Calculated properties

## Cu2HgSiTe4(110) deposited on RbTbSe2(10-14)
r2SCAN+rVV10 with HSE06 band edges results
remark: 4f levels left out
ΔEv (Cu2HgSiTe4 relative to RbTbSe2): 0.57 eV
ΔEc (Cu2HgSiTe4 relative to RbTbSe2): -1.28 eV

## P-4m2 AlInAs2(001) [zincblende (100)] on I-42d MgSiAs2(001), fit 2
r2SCAN+rVV10 with dielectric-dependent hybrid r2SCAN band edges results
remark: not checked against measurements
ΔEv (AlInAs2 relative to MgSiAs2): 0.16 eV
ΔEc (AlInAs2 relative to MgSiAs2): -0.23 eV

## Ga2AsP(100) [zincblende (110)] deposited on CuInSe2(110)
r2SCAN+rVV10 with dielectric-dependent hybrid r2SCAN band edges results
remark: not checked against measurements
ΔEv (Ga2AsP relative to CuInSe2): -0.03 eV
ΔEc (Ga2AsP relative to CuInSe2): 1.04 eV

## ZnSe(100) deposited on GaP(100), lattice match 2
r2SCAN+rVV10 with HSE06 band edges results
ΔEv (ZnSe relative to GaP): -0.13 eV

## CuAlTe2(110) deposited on CuInSe2(110)
r2SCAN+rVV10 with HSE06 band edges results
ΔEv (CuAlTe2 relative to CuInSe2): 0.26 eV

## Ba3SiO5(001) deposited on Lu2Ti2O7(100)
r2SCAN+rVV10 with HSE06 band edges results
ΔEv (Ba3SiO5 relative to Lu2Ti2O7): 1.58 eV
ΔEc (Ba3SiO5 relative to Lu2Ti2O7): 2.25 eV

## SiGe(110) deposited on CuBr(110)
r2SCAN+rVV10 with HSE06 band edges results
remark: not checked against measurements
ΔEv (SiGe relative to CuBr): 0.71 eV
ΔEc (SiGe relative to CuBr): -0.47 eV

## ZnAl2Se4(100) deposited on hexagonal GaN(11-20)
r2SCAN+rVV10 with HSE06 band edges results
ΔEv (ZnAl2Se4 relative to GaN): -1.61 eV
ΔEc (ZnAl2Se4 relative to GaN): -1.58 eV

## Pnma PrScO3(100) on P4mm BaTiO3(110)
r2SCAN+rVV10 with HSE06 band edges results
remark: 4f levels left out
ΔEv (PrScO3 relative to BaTiO3): -0.19 eV
ΔEc (PrScO3 relative to BaTiO3): 2.59 eV

## GdVO4(110) deposited on SiO2(001) (I-42d)
r2SCAN+rVV10 with HSE06 band edges results
remark: 4f levels left out
ΔEv (GdVO4 relative to SiO2): -0.14 eV
ΔEc (GdVO4 relative to SiO2): -3.51 eV

## GaP(100) deposited on CuCl(100), lattice match 2
DFT-HSE06 results
remark: not checked against measurements
ΔEv (GaP relative to CuCl): -0.52 eV
ΔEc (GaP relative to CuCl): -0.66 eV

## Ba3As2O8(01-12) deposited on CuGaSe2(110)
r2SCAN+rVV10 with HSE06 band edges results
ΔEv (Ba3As2O8 relative to CuGaSe2): -3.20 eV
ΔEc (Ba3As2O8 relative to CuGaSe2): 1.71 eV

## FeP2(010) deposited on SrSb2O6(10-11)
r2SCAN+rVV10 with HSE06 band edges results
ΔEv (FeP2 relative to SrSb2O6): 3.28 eV
ΔEc (FeP2 relative to SrSb2O6): 0.04 eV

## Ba2MgWO6(110) deposited on BaMgF4(010)
r2SCAN+rVV10 with HSE06 band edges results
ΔEv (Ba2MgWO6 relative to BaMgF4): 3.39 eV
ΔEc (Ba2MgWO6 relative to BaMgF4): -1.79 eV

## CuBr(110) deposited on Ga2AsP(100) [zincblende (110)]
DFT-HSE06 results
remark: not checked against measurements
ΔEv (CuBr relative to Ga2AsP): -0.31 eV
ΔEc (CuBr relative to Ga2AsP): 0.10 eV

## Pm-3m LaAlO3(100) on C2/c BiVO4(010)
r2SCAN+rVV10 with HSE06 band edges results
ΔEv (LaAlO3 relative to BiVO4): 0.17 eV
ΔEc (LaAlO3 relative to BiVO4): 1.90 eV

## Si2CN4(100) deposited on Sr3SiO(010)
r2SCAN+rVV10 with HSE06 band edges results
ΔEv (Si2CN4 relative to Sr3SiO): -3.37 eV
ΔEc (Si2CN4 relative to Sr3SiO): 1.71 eV

## Ag3PS4(110) deposited on GdVO4(110)
r2SCAN+rVV10 with HSE06 band edges results
remark: 4f levels left out
ΔEv (Ag3PS4 relative to GdVO4): 2.90 eV
ΔEc (Ag3PS4 relative to GdVO4): 0.74 eV

## Pb3O4(100) deposited on Ge(110)
r2SCAN+rVV10 with HSE06 band edges results
ΔEv (Pb3O4 relative to Ge): -1.38 eV
ΔEc (Pb3O4 relative to Ge): -0.30 eV

## YCuS2(101) deposited on Na2S5(001)
r2SCAN+rVV10 with HSE06 band edges results
ΔEv (YCuS2 relative to Na2S5): 0.27 eV
ΔEc (YCuS2 relative to Na2S5): 0.14 eV

## I-42d ZnSnAs2(100) on F-43m BeTe(100), fit 2
r2SCAN+rVV10 with dielectric-dependent hybrid r2SCAN band edges results
remark: not checked against measurements
ΔEv (ZnSnAs2 relative to BeTe): 0.85 eV
ΔEc (ZnSnAs2 relative to BeTe): -1.25 eV

## LaCrO3(100) deposited on RbAu(110)
r2SCAN+rVV10 with HSE06 band edges results
ΔEv (LaCrO3 relative to RbAu): -1.84 eV
ΔEc (LaCrO3 relative to RbAu): 2.39 eV

## P4/nmm SmSF(001) on Pa-3 PtP2(100)
r2SCAN+rVV10 with HSE06 band edges results
remark: 4f levels left out
ΔEv (SmSF relative to PtP2): -1.74 eV
ΔEc (SmSF relative to PtP2): -1.46 eV

## CrN(100) deposited on ScPO4(110)
r2SCAN+rVV10 with HSE06 band edges results
ΔEv (CrN relative to ScPO4): 3.87 eV
ΔEc (CrN relative to ScPO4): -1.22 eV